Simulation summary

[ωB97X-D3(BJ)] gaseous MgBr(NH2), name: amidobromomagnesium: d(Mg–Br) = 2.326 Å, d(Mg–N) = 1.878 Å, bond angle ∠(Br–Mg–N) = 180 °